- yttrium scandium indium nitride (YSc$_{2}$InN$_{4}$) in I$\bar{4}$m2, (100)-oriented surface, 11.5 Å slab: PBEsol electron affinity 2.79 eV
- NaCl-type scandium bismuthide(001) surface, 5.9 Å slab: BLYP calculated band gap 0.00 eV